Computed values

According to detailed balance with unit sticking on RPBE//rev-vdW-DF2, BH2OH adsorbed on the W(110) surface (remark: the same calculation in rev-vdW-DF2 missed its lab check on binding energies) has a log10 of the desorption rate constant in s⁻¹ at 200 °C of 0.3, a log10 of the desorption rate constant in s⁻¹ at 300 °C of 3.4 and a log10 of the desorption rate constant in s⁻¹ at 400 °C of 5.5. At the ωB97M-V//ωB97X-D3(BJ) level, the gas-phase dissociative electron attachment e⁻ + ZnMeBr → ZnBr + CH3⁻ (remark: not checked against measurements) shows a thermochemical threshold at 0 K of 3.11 eV. At the r²SCAN with semicore states level, an In atom (bonded to 5 O at 2.05 to 2.20 Å) (the higher in coupling of 2 such) in amorphous InGaZnO4 of low density (5.24 g/cm³) (defect-free, quenched sample 1) (remark: such values missed their lab check, which had only other elements; a learned potential made the glass) shows a C_Q (e²qQ/h) of ¹¹⁵In of 194 MHz. At the CCSD(T)//ωB97X-D3(BJ) level, vapor-phase IrCl(CO) splitting into neutral IrCl and CO fragments (remark: not checked against measurements) shows a BDE at 0 K of 2.54 eV.